{"compound": "trigonal ordered Sn₀.₃₇₅Ge₀.₂₅Si₀.₃₇₅", "space_group": "P3m1", "system": "3 GPa", "method": "AM05+SOC", "average DOS within approximately ±0.2 eV of the Fermi level [states/eV per atom]": 0.186}
{"compound": "cubic Co₇Mn", "space_group": "Fm3̄m", "system": "(001)-plane biaxial strain: +2%", "method": "MGGAC", "average DOS within approximately ±0.2 eV of the Fermi level [states/eV per atom]": 0.553, "degree of spin polarisation around EF [%]": -52.95, "largest atomic spin magnetic moment [μ_B]": 3.402}